Computed values

an adatom of Sn on free-standing monolayer 2H-WS2
functional: r2SCAN+rVV10
remark: not checked against measurements
formation energy in the 0 charge state from α-Sn: 2.44 eV

Sc on W's site in free-standing monolayer 2H-WSe2
functional: rev-vdW-DF2
remark: a lower bound, as the guest's own compounds aren't counted; not checked against measurements
neutral-state formation energy at W-rich chemical potentials, with hexagonal close-packed scandium as the Sc source: -0.41 eV
neutral-state formation energy at Se-rich chemical potentials, with hexagonal close-packed scandium as the Sc source: -1.89 eV